Q: What does B3LYP-D4/C-PCM give for the first transition state for In–O bond cleavage in InCl2(H2O)-OIn(OH)2(H2O) (In2O3 cluster model) by H3PO4 in water (3 further explicit waters, etchant at 1 mol/L, a path on which the metal first binds the new group; at this point: In-O forms and H transfer)?
A: The distance between the central In and the leaving O is 2.116 Å, the imaginary frequency magnitude is 41 cm-1, the incipient In–O bond length is 3.229 Å and the angle between the forming bond and the leaving-group bond is 70 degrees.